Calculated properties

HISS gives the (112̄0) surface of Sc₄InC₂S (space group No. 187) (8.4 Å slab) (remark: doubtful: it includes the strain energy of another functional's geometry) a surface energy of 1.7 J/m2.
hybrid DFT (HSE06) gives the (001) surface of scandium telluride Sc₂Te₃ (space group No. 70) (18.2 Å slab) a surface energy of 0.3 J/m2.
DFT (LDA) gives the (0001) surface of Ca-Ru-Zn compound Ca₂RuZn₆ (space group No. 164) (5.8 Å slab) (remark: doubtful: it includes the strain energy of another functional's geometry) a surface energy of 1.3 J/m2.
SevenNet-0 (machine-learned potential) predicts that the (100) surface of TiSiO₄ (space group No. 113) (4.4 Å slab) has a surface energy of 0.6 J/m2.
DFT (r2SCAN) gives the (10-10) surface of Sr2Au3Al6 (space group P-62m) (20.6 Å film) a surface energy of 1.0 J/m2.
BEEF-vdW predicts that the (010) surface of scandium nickel arsenide Sc₂NiAs (space group No. 38) (9.1 Å slab) (remark: doubtful: it includes the strain energy of another functional's geometry) has a surface energy of 1.6 J/m2.
vdW-DF-cx predicts that the (101̄0) surface of indium antimonide In₃Sb₂ (space group No. 164) (17.0 Å slab) (remark: doubtful: it includes the strain energy of another functional's geometry) has a surface energy of 0.6 J/m2.
DFT (r2SCAN) gives the (010) surface of IrIn (space group C2/m) (8.9 Å film) a surface energy of 1.3 J/m2.
r2SCAN+D3(BJ) predicts that the (100) surface of GaAlBAs₃ (space group No. 44) (3.8 Å slab) has a surface energy of 0.8 J/m2.
DFT (r2SCAN) gives the (112̄0) surface of TaMo₃C₂N₂ (space group No. 187) (4.3 Å slab) a surface energy of 3.1 J/m2.
DFT (PBEsol) gives the (010) surface of Al₂NP (space group No. 8) (5.2 Å slab) a surface energy of 1.2 J/m2.
vdW-DF gives the (010) surface of Sc2Fe2CSn2 (space group C2/m) (6.7 Å film) (remark: doubtful: it includes the strain energy of another functional's geometry) a surface energy of 1.4 J/m2.
PET-MAD-S 1.6+D3(BJ) (machine-learned potential) gives the (001) surface of OsAl2 (space group I4/mmm) (16.6 Å film) a surface energy of 2.3 J/m2.
DFT (LDA) predicts that the (010) surface of In3Ga2As4Sb (space group Cm) (4.2 Å film) (remark: doubtful: it includes the strain energy of another functional's geometry) has a surface energy of 0.6 J/m2.
DFT (PBEsol) predicts that the (010) surface of La-Cu-Sn compound La₈CuSn₂ (space group No. 2) (12.9 Å slab) has a surface energy of 1.0 J/m2.
HSEsol predicts that the (110) surface of Ta-Au-Al compound Ta₂AuAl (space group No. 99) (8.0 Å slab) (remark: doubtful: it includes the strain energy of another functional's geometry) has a surface energy of 2.3 J/m2.
r2SCAN+D3(BJ)-ATM predicts that the (001) surface of Ti₆CN₂ (space group No. 136) (13.7 Å slab) has a surface energy of 3.2 J/m2.
vdW-DF-cx predicts that the (110) surface of Cd2SSe (space group I-42d) (8.4 Å film) (remark: doubtful: it includes the strain energy of another functional's geometry) has a surface energy of 0.5 J/m2.
r2SCAN+SOC gives the (110) surface of Sr4ZnIn (space group P4/mmm) (11.2 Å film) (remark: doubtful: it includes the strain energy of another functional's geometry) a surface energy of 0.5 J/m2.
DFT (r2SCAN) predicts that the (100) surface of La-Ni-In compound LaNi₉In₂ (space group No. 127) (4.1 Å slab) has a surface energy of 1.8 J/m2.
DFT (LDA) predicts that the (001) surface of Zr-Bi compound ZrBi (space group No. 198) (11.5 Å slab) (remark: doubtful: it includes the strain energy of another functional's geometry) has a surface energy of 1.2 J/m2.
PET-MAD-S 1.6 (machine-learned potential) gives the (10-10) surface of In2Se (space group P-3m1) (10.5 Å film) a surface energy of 0.3 J/m2.
PET-OMat-S (machine-learned potential) gives the (112̄0) surface of Fe-Pt-Ni compound Fe₄PtNi₃ (space group No. 160) (5.1 Å slab) a surface energy of 2.2 J/m2.
DFT (r2SCAN) gives the (100) surface of Ni-Au-Sn compound NiAuSn₂ (space group No. 59) (3.8 Å slab) a surface energy of 0.7 J/m2.